Computed values

With r2SCAN+rVV10, we obtain for Mg2NiAu4 (I4/mmm, tetragonal) a density of states within about 0.2 eV of the Fermi level of 0.294 states/eV per atom.
With PBEsol+DMFT, we obtain for Ni2AgAu (P2/m) a largest lasting moment of a d shell in the paramagnet of 0.547 μB, a largest instantaneous moment of a d shell of 1.023 μB and a mass enhancement of the quasiparticles of 3.427.